Simulation summary

CF2 on substrate-free monolayer h-BN, coverage 0.74 per nm², intact by r²SCAN+rVV10 => d_min(C_ads···N_surf), nonbonded 2.92 Å, largest change in carbon-fluorine bond length on adsorption 0.004 Å
CO adsorbate on NH2/NH-terminated β-Si3N4(0001) (6.0 NH2 nm⁻², 6.0 NH nm⁻²), coverage 0.67 per nm², intact by r²SCAN+rVV10 (remark: at best metastable, as a reacted form is lower in r2SCAN+rVV10) => d_min(C_ads···N_surf), nonbonded 3.14 Å, largest change in carbon-oxygen bond length on adsorption 0.002 Å
CO on the AlN(0001) surface with 3/4 ML NH2 and 1/4 ML NH3 on the top Al atoms, coverage 1.00 per nm², intact by r²SCAN+rVV10 (remark: the slab has an unscreened polarization field) => d_min(C_ads···N_surf), nonbonded 3.09 Å, largest change in carbon-oxygen bond length on adsorption 0.001 Å